1. Nb10Ge6C (P-31m): r²SCAN real part of the dielectric function at 633 nm -2.2, ε2 at 633 nm 25
2. tetragonal Cr3Si4 (I4/mmm): r²SCAN real part of the dielectric function at 633 nm 11, ε2 at 633 nm 15
3. tetragonal BaAg3Si (P4/nmm): r²SCAN real part of the dielectric function at 633 nm 0.42, ε2 at 633 nm 22
4. L12 TmTl3: r²SCAN real part of the dielectric function at 633 nm -22, ε2 at 633 nm 16
5. hexagonal Hf4ZnAlC2 (P-6m2): r²SCAN real part of the dielectric function at 633 nm -0.61, ε2 at 633 nm 12
6. Mg2Co6C (Fm-3m): r²SCAN real part of the dielectric function at 633 nm -2.7, ε2 at 633 nm 20
7. tetragonal ordered Ta0.5Nb0.5Ir (P4/mmm): r²SCAN real part of the dielectric function at 633 nm 14, ε2 at 633 nm 18
8. orthorhombic Zr5Ge2Bi2 (Cmce): r²SCAN real part of the dielectric function at 633 nm 4.2, ε2 at 633 nm 15
9. orthorhombic La2GeSb (Cmcm): r²SCAN+rVV10 real part of the dielectric function at 633 nm 8.0, ε2 at 633 nm 13
10. tetragonal YCu2Si2 (I4/mmm): r²SCAN real part of the dielectric function at 633 nm 0.53, ε2 at 633 nm 18
11. rhombohedral Mg4Pd2PtAu (R-3m): r²SCAN real part of the dielectric function at 633 nm -11, ε2 at 633 nm 7.3
12. orthorhombic Sc2Ag3Ga2 (Cmmm): r²SCAN real part of the dielectric function at 633 nm 0.47, ε2 at 633 nm 22